DFT results

| formula | system | method | remark | lower bound on log₁₀(r_Co,ox/r_SiO₂) for oxidized Co at 150 °C | upper limit of log10 of the uptake rate on oxidized Co over that on SiO₂ at 150 °C |
|---|---|---|---|---|---|
| wurtzite CoO(0001) with 5.7 bridging OH per nm² (a model of cobalt's native oxide) versus amorphous SiO2 with 4.1 OH per nm² | initial uptake of tricarbonyl(trimethylenemethane)ruthenium after the inhibitor acetic acid (100 Pa; a full layer wherever it stays), precursor at 10 Pa | transition-state theory on rev-vdW-DF2//r2SCAN+rVV10 (no better than guessing on published processes) | this method missed its lab check on sticking probabilities; first steps on ideal surfaces, not a film's selectivity; one patch of a glass that a learned potential made; the limits are for a further step that takes 1 s or no time; the reference surface relaxed to a lower form; the slab has a lower form; this approach missed its lab check on selectivity; this method nearly closes the oxide's gap; uptake on SiO2 may be too high; uptake on oxidised Co may be too high | -6.7 | -5.4 |